First-principles data

[PBE0] Mg6CdZnO8 in P4/mmm: bandgap calculated with the PBE0 hybrid functional = 3.68 eV
[r²SCAN] TiNi5Al2 in Cmmm: calculated band gap Eg = 0.00 eV
[r2SCAN+rVV10 with HSE06 band edges] NaF(100) [Fm-3m]/KBr(100) [Fm-3m] stack: band offset VBM(NaF) − VBM(KBr) = -2.64 eV, band offset CBM(NaF) − CBM(KBr) = 0.676 eV
[r2SCAN+rVV10 with HSE06 band edges] PbS(110) [Fm-3m]/Ba4Ta2O9(10-10) [P6_3/m] stack: band offset VBM(PbS) − VBM(Ba4Ta2O9) = 2.22 eV, band offset CBM(PbS) − CBM(Ba4Ta2O9) = -2.93 eV
[r2SCAN+rVV10] Rb2Te(111) [Fm-3m] with a TiN(100) [Fm-3m] overlayer, fit 2 (remark: this method failed a lab check: work of separation): work of separation per unit area = 0.292 J/m^2
[r2SCAN+rVV10 with HSE06 band edges] P-6m2 NbN(10-10) on R-3c NdAlO3(11-20) (remark: this method failed a lab check: a barrier's change between two metals on one substrate; 4f levels left out): Schottky barrier height for electrons = 2.68 eV, Schottky barrier height for holes = 3.00 eV
[r2SCAN+rVV10] MgTe(10-10) [P6_3mc] with an AlSb(111)B [F-43m] overlayer: work of separation per unit area = 0.757 J/m^2, smallest cross-interface atomic separation = 2.68 angstrom, interface dipole barrier = 0.0663 eV
[HSE06] TiVO3 in R-3: calculated band gap Eg = 1.38 eV
[r²SCAN] LiCa2YZr2Ti2O12 in P4_2: atomic volume = 11.8 A^3/atom
[r2SCAN+rVV10 with HSE06 band edges] CoAl(110) [Pm-3m] contact to ZnS(100) [F-43m], fit 2 (remark: this method failed a lab check: a barrier's change between two metals on one substrate): Schottky barrier height for electrons = 1.95 eV, Schottky barrier height for holes = 1.45 eV
[PBEsol] Ho3Pt2Al4 in P-6: atomic volume = 19.4 A^3/atom
[r2SCAN+rVV10] F-43m ZnSe(110) on Fd-3m ZnGa2O4(110): work of separation per unit area = 0.956 J/m^2, smallest cross-interface atomic separation = 1.97 angstrom, interface dipole barrier = -0.0168 eV
[r²SCAN] CoRu7 in P-6m2, (10-10) surface: γ_surf = 2.96 J/m^2
[r2SCAN+rVV10 with HSE06 band edges] Au(111) [Fm-3m] contact to Cr2O3(0001) [R-3c] (remark: this method failed a lab check: a barrier's change between two metals on one substrate): Schottky barrier height for electrons = 2.41 eV, Schottky barrier height for holes = 2.13 eV
[r2SCAN+rVV10 with HSE06 band edges] Cu3VSe4(100) [P-43m]/NdOCl(001) [P4/nmm] stack (remark: 4f levels left out): band offset VBM(Cu3VSe4) − VBM(NdOCl) = 2.64 eV, band offset CBM(Cu3VSe4) − CBM(NdOCl) = -1.60 eV
[r2SCAN+rVV10 with HSE06 band edges] KI(110) [Fm-3m]/As2Te3(001) [C2/m] stack: band offset VBM(KI) − VBM(As2Te3) = -1.76 eV, band offset CBM(KI) − CBM(As2Te3) = 2.29 eV
[r2SCAN+rVV10 with HSE06 band edges] KMgF3(110) [Pm-3m]/BaTiO3(010) [Amm2] stack, fit 2: band offset VBM(KMgF3) − VBM(BaTiO3) = -3.15 eV, band offset CBM(KMgF3) − CBM(BaTiO3) = 3.14 eV
[r2SCAN+rVV10] YAlO3(100) (orthorhombic perovskite structure)–Ta(110) interface (remark: this method failed a lab check: a work of adhesion's change between two substrates): interface separation energy = 1.95 J/m^2, work of adhesion (capped at twice the metal surface energy) = 1.95 J/m^2, wetting angle = 109 degrees
[HSE06+SOC] Ge0.8125Si0.1875/Si heterojunction, strained to Si0.25Ge0.75 (001): band offset CBM(Si) − CBM(Si0.1875Ge0.8125) = -0.763 eV, band offset VBM(Si0.1875Ge0.8125) − VBM(Si) = 0.458 eV, calculated band gap Eg of Ge0.8125Si0.1875 = 0.932 eV, calculated band gap Eg of Si = 0.627 eV
[r2SCAN+rVV10 with HSE06 band edges] ZrMo2O8(20-1) [C2/c]/C(111) [Fd-3m] stack: band offset CBM(ZrMo2O8) − CBM(C) = -3.17 eV
[HSE06+SOC] In0.375Ga0.625As0.375Sb0.625/AlSb0.875As0.125 heterojunction, strained to GaSb (001): band offset CBM(AlAs0.125Sb0.875) − CBM(In0.375Ga0.625As0.375Sb0.625) = 0.882 eV, band offset VBM(In0.375Ga0.625As0.375Sb0.625) − VBM(AlAs0.125Sb0.875) = 0.341 eV, calculated band gap Eg of In0.375Ga0.625As0.375Sb0.625 = 0.284 eV, calculated band gap Eg of AlSb0.875As0.125 = 1.51 eV
[r2SCAN+rVV10 with HSE06 band edges] P63mc ZnO(10-10) on R-3 ZnPdF6(01-12): band offset VBM(ZnO) − VBM(ZnPdF6) = 2.44 eV, band offset CBM(ZnO) − CBM(ZnPdF6) = 1.06 eV
[HSE06+SOC] Ga0.4375In0.5625As/InP0.1875As0.8125 heterojunction, strained to InP (001): band offset CBM(InAs0.8125P0.1875) − CBM(In0.5625Ga0.4375As) = -0.0554 eV, band offset VBM(In0.5625Ga0.4375As) − VBM(InAs0.8125P0.1875) = -0.0349 eV, calculated band gap Eg of Ga0.4375In0.5625As = 0.601 eV, calculated band gap Eg of InP0.1875As0.8125 = 0.511 eV
[r2SCAN+rVV10] Ge(110) [Fd-3m] with a Pt(110) [Fm-3m] overlayer, fit 2 (remark: this method failed a lab check: work of separation): work of separation per unit area = 3.65 J/m^2
[r2SCAN+rVV10] monolayer InSe supported on 1T-TaSe2: unrelaxed work of adhesion = 0.247 J/m^2, interfacial spacing = 3.39 angstrom, contact work function = 4.84 eV, ΔE_vac on adding the sheet = -0.00484 eV
[r2SCAN+rVV10] Pt(111) on In2O3(0001) (corundum structure) (remark: this method failed a lab check: a work of adhesion's change between two substrates): interface separation energy = 1.30 J/m^2, work of adhesion (capped at twice the metal surface energy) = 1.30 J/m^2, wetting angle = 112 degrees
[r2SCAN+rVV10 with HSE06 band edges] BaS3(001) [P-42_1m]/GdNbO4(110) [C2/c] stack (remark: 4f levels left out): band offset VBM(BaS3) − VBM(GdNbO4) = 1.55 eV, band offset CBM(BaS3) − CBM(GdNbO4) = -1.18 eV
[r2SCAN+rVV10 with HSE06 band edges] RbCl(100) [Fm-3m]/CsPbF3(110) [Pm-3m] stack, fit 2: band offset VBM(RbCl) − VBM(CsPbF3) = -2.29 eV, band offset CBM(RbCl) − CBM(CsPbF3) = 1.24 eV
[r2SCAN+rVV10] MgO(100) [Fm-3m] with an Ir2P(100) [Fm-3m] overlayer, fit 2: smallest cross-interface atomic separation = 2.36 angstrom, interface dipole barrier = 2.94 eV
[r2SCAN+rVV10] BaSnO3(100) [Pm-3m] with a Zr3Al3C5(0001) [P6_3/mmc] overlayer, fit 2 (remark: this method failed a lab check: work of separation): work of separation per unit area = 3.31 J/m^2
[r2SCAN+rVV10] C(110) [Fd-3m] with a W5Si3(110) [I4/mcm] overlayer (remark: this method failed a lab check: work of separation): work of separation per unit area = 5.08 J/m^2
[r2SCAN+rVV10 with HSE06 band edges] C2/m Ga2O3(100) on C2/c Li3TaO4(001): band offset VBM(Ga2O3) − VBM(Li3TaO4) = 0.0454 eV, band offset CBM(Ga2O3) − CBM(Li3TaO4) = -1.94 eV